First-principles data

Calculations on the band of the symmetric Si-Cl stretch of Cl bonded to Si (one mode per cell) at the reacting site before the step O-H* + O-SiCl3* → (O)2SiCl2* + HCl (earlier: SiCl4 binds at O-H and loses Cl as HCl) on amorphous SiO2 with 4.1 OH/nm² (lateral cell size 1.5 nm²) with r²SCAN+rVV10 (remark: such values missed their lab check in r2SCAN+rVV10; one small patch, and a learned potential made the glass; less sure, as it couples to atoms that were held) yield a vibrational frequency in the harmonic approximation of 458 cm-1 and a harmonic wavenumber with deuterium substituted for hydrogen of 457 cm-1.